| compound | space group | case | theory | remark | result | expt. |
|---|---|---|---|---|---|---|
| PdPtAg$_2$O$_4$ | P2/m, no. 10 | - | GGA-PBEsol | - | Hill shear modulus 35.40 GPa; aggregate Young's modulus Y (VRH) 97.94 GPa; highest Gamma-point phonon wavenumber of the calculated cell 633.2 cm^-1; energy of mixing ΔE$_{mix}$ (reference states: PdAgO$_2$ and PtAgO$_2$, both in space group P2/m) 12.63 meV atom⁻¹; ν (Hill average) 0.384; longitudinal acoustic velocity (polycrystalline average) 4.515 km s⁻¹ | - |
| MgZnGa$_6$ | P4/mmm, no. 123 | silicon incorporated on the gallium sublattice (Si$_{\mathrm{Ga}}$) (next to 8 Ga, 2 Mg and 2 Zn), on 1 of 24 sublattice sites | PET-OMAD-S (machine-learned potential) | - | substitution energy E$_{sub}$ 0.49 eV | - |
| CaIrSn$_3$ | I4mm, no. 107 | - | WC | - | D(E) averaged from about 0.2 eV below to about 0.2 eV above E$_F$ 0.374 states/eV per atom | - |
| ZrRhNiIn | F-43m, no. 216 | neutral zirconium monovacancy (V$_{\mathrm{Zr}}$), 32-atom host supercell, chemical potentials taken from the elemental phases | GGA-PBEsol | doubtful | formation energy 3.46 eV | - |
| CdHgSSe | P3m1, no. 156 | tellurium incorporated on the sulfur sublattice (Te$_{\mathrm{S}}$) (next to 4 Cd), on 1 of 9 sublattice sites | DFT-LDA | doubtful: it includes the strain energy of another functional's geometry | substitution energy E$_{sub}$ 0.67 eV | - |
| (001) Mg$_5$In$_2$Sn$_2$ surface | C2/m, no. 12 | film 12.4 angstroms in thickness | SOGGA | - | electron work function 3.66 eV | - |
| InSbSe$_3$ | - | neutral antimony monovacancy (V$_{\mathrm{Sb}}$) in a sheet, supercell of 35 atoms | r2SCAN+D4 | doubtful | electron work function 5.74 eV | - |
| Ru2Si2U | I4/mmm | - | r²SCAN | not the ground state | D(E) averaged from about 0.2 eV below to about 0.2 eV above E$_F$ 0.520 states/eV per atom; spin polarisation near the Fermi level 13.05 %; maximum atom-resolved spin moment 2.257 μ_B | ordered moment = 0.03 μB (for U, low temperature ordered moment) |
| In$_2$Ga$_5$P$_2$As$_5$ | Cm, no. 8 | neutral indium monovacancy (V$_{\mathrm{In}}$) (next to 1 As and 3 P), 42-atom host supercell, chemical potentials taken from the elemental phases | PBEsol+D3 | doubtful: it includes the strain energy of another functional's geometry | formation energy 4.01 eV | - |
| Y$_3$Ag$_2$Al$_7$ | R-3m, no. 166 | zirconium incorporated on the yttrium sublattice (Zr$_{\mathrm{Y}}$) (20-fold site), x_Zr = 8.33% | r²SCAN | - | lattice constant a 5.523 Å; length of lattice vector c 26.16 Å; mean distance between the dopant and its 20 nearest neighbours 3.413 Å; relative change in volume per atom -0.808 % | - |
| SrPdTe | I41md | (110) surface, 18.8 Å film | GGA-PBEsol | - | electron affinity χ 3.38 eV | - |
| Sc$_3$MnS$_6$ | R3, no. 146 | hafnium incorporated on the scandium sublattice (Hf$_{\mathrm{Sc}}$) (site 1 of 3), on 1 of 9 sublattice sites | r2SCAN+rVV10 | - | spin polarisation near the Fermi level 98.39 %; total spin moment per cell 13 μ_B; maximum atom-resolved spin moment 4.301 μ_B | - |